Computed values

Calculations on the gas-phase reaction Ru(EtCp)Me(CO)2 + NH3 → Ru(EtCp)(NH2)(CO)2 + CH4 with transition-state theory on PBE0-D3(BJ) (remark: not checked against measurements; the barrier from the reactants' complex may be much higher) yield a log10 of the rate per molecule in s⁻¹ under 100 Pa of the co-reactant (200 °C) of -21.8, a log10 of the rate per molecule in s⁻¹ under 100 Pa of the co-reactant (300 °C) of -17.5 and a log10 of the rate per molecule in s⁻¹ under 100 Pa of the co-reactant (400 °C) of -14.5.
With HSE06 on r²SCAN geometries, we obtain for a Zn atom (bonded to 4 O; 3.52 Å from the defect) at an O vacancy holding one H (charge +1; as H on metal; the missing O was bonded to 2 In, 1 Ga and 1 Zn; nearest metals Ga at 2.0 Å, In at 2.0 Å, In at 2.5 Å, Zn at 2.8 Å and Zn at 3.5 Å) in amorphous InGaZnO4 with a low mass density of 4.75 g cm⁻³ (remark: such values missed their lab check; a learned potential made the glass) a quadrupole coupling C_Q of ⁶⁷Zn of -19.3 MHz.
With DFT-HSE06, we obtain for a platinum interstitial in alpha-quartz silicon(IV) oxide (net magnetization 1 μB (q = +1), 0 μB (q = 0)) a mass-weighted displacement ΔQ between the charge states (+1/0) of 8.45 amu^½ Å and a largest displacement of an atom between the charge states (+1/0) of 0.41 Å.
With r²SCAN + Landauer transport, we obtain for ruthenium at the Σ5 [001](310) symmetrical tilt grain boundary in fcc rhodium (taking the place of rhodium atoms, 4.38 solute atoms per square nanometre) (remark: this method missed its lab check on pure metals' clean boundaries; may not be converged) a specific resistance added to the clean boundary's of 0.047 fΩ m², a specific resistance of 0.572 fΩ m², a mean electron reflection probability of 57.5 % and a Landauer conductance per area of 1.005 ×10¹⁵ S/m².